Simulation summary

[DFT (PBEsol)] α-cristobalite SiO2(101) surface with 4.9 single silanol groups per nm², band of the Si-O stretch of OH bonded to Si (mixed with the bend of OH bonded to Si; the lower in wavenumber of 2 such; one mode per cell) at the reacting site after the step Hf-O-H* + SiH3(NiPr2) → Hf-O-SiH3* + HNiPr2 (earlier: HfCl4 binds at O-H and loses Cl as HCl, then H2O replaces the grafted group's Cl with OH, releasing HCl (three times)), 1.6 nm² surface cell (remark: such values missed their lab check in r2SCAN+rVV10; the product may have lower forms): ν̃_harm = 938 cm-1